{"compound": "aqueous-phase Si-N cleavage by HF + H₃PO₄ in Si(NH₂)₃-N(SiH₃)₂ (SiN cluster model)", "system": "3 further explicit waters, etchant at 1 mol/L, its parts already together, associative path", "method": "ωB97M-V/SMD//B3LYP-D4", "remark": "this method missed its lab check", "electronic energy of the seventh transition state relative to the separated reactants (Si-O breaks) [kJ/mol]": -135.6, "electronic energy of the seventh intermediate relative to the separated reactants (adduct) [kJ/mol]": -144.9, "electronic energy of the eighth transition state relative to the separated reactants (Si-F forms) [kJ/mol]": -128.8, "electronic energy of the eighth intermediate relative to the separated reactants (adduct) [kJ/mol]": -226.1, "electronic energy of the ninth transition state relative to the separated reactants (H transfer) [kJ/mol]": -170.2, "electronic energy of the ninth intermediate relative to the separated reactants (adduct) [kJ/mol]": -183.8}